{"compound": "tetragonal VPbO₃", "method": "HSE06, on the structure from r2SCAN+U", "ε∞": 5.15}
{"compound": "monoclinic ZnCu₂SiTeSe₃", "space_group": "Cm", "method": "r2SCANh", "ε∞": 7.96, "lowest optical phonon frequency at Γ [cm-1]": 63, "highest phonon frequency at Γ with the non-analytical term correction [cm-1]": 416}
{"compound": "monoclinic Sr₂CuO₆H₆", "space_group": "P2₁/c", "method": "HSE06, on the structure from r2SCAN+U", "ε∞": 2.93}
{"compound": "hexagonal PbK₆Se₄", "space_group": "P6₃mc", "method": "r²SCAN", "ε∞": 3.95}